DFT results

compound; space group; case; experimental value; functional; remark; result
dhcp cobalt metal; No. 194; (10-10) surface plane, thickness t = 8.6 Å; Co (Fm-3m): mean surface energy = 2.282 J/m² (high temperature, near melting point); RPBE; doubtful: it includes the strain energy of another functional's geometry; surface energy γ 2.06 J/m²
Pb7S6Se; R-3m; -; -; SCAN; doubtful: it includes the strain energy of another functional's geometry; formation energy from the elements -0.59 eV atom⁻¹
W-Mo compound W2Mo; No. 139; (001) surface plane, thickness t = 9.4 Å; -; PBEsol; -; mean density of states in a window of roughly ±0.2 eV centred on E_F 0.981 states/eV per atom
titanium chromium nitride Ti2CrN3; No. 71; -; -; PET-OMat-S (machine-learned potential); -; lowest optical-branch frequency at the BZ center (negative for an imaginary mode) 74.80 cm^-1
ordered SnSSe0.5Te0.5; No. 156; neutral V_{Se} defect, relative to the pure elements, supercell of 24 atoms; -; PET-MAD-S 1.6 (machine-learned potential); doubtful: it includes the strain energy of another functional's geometry; formation enthalpy 1.66 eV
InSe (indium(II) selenide); -; atomically thin sheet; -; PBE; -; ionization potential 5.99 eV
Cu-Al-Bi compound Cu6AlBi; No. 187; -; -; vdW-DF-cx; -; theoretical energy band gap 0.00 eV
NiAl (nickel monoaluminide); -; thin (110)-oriented layer, around 8 angstroms thick, outermost aluminum swapped out for silicon; -; PBE; -; work function φ 4.91 eV
ordered AlTe0.5Se0.5; No. 160; atomically thin sheet, 2L; -; LDA; -; theoretical lowest direct bandgap 1.589 eV
AlBNAs; Cm; under -1.5% of biaxial strain in the (10-10) plane (on the ordered crystal's own axes); -; PBEsol; -; "cell parameter a 5.662 Å; unit cell dimension b 3.200 Å; cell length c 5.674 Å"
ZrTi3Si4; Pm; Nb substituting for Ti (site 2 of 3), 1 in 12; -; PBE; -; substitution energy 0.26 eV
ZnMgSiO4; No. 74; Al_{Si} defect, 1 of 8 replaced; -; r2SCAN+rVV10; doubtful: it includes the strain energy of another functional's geometry; substitution energy 0.50 eV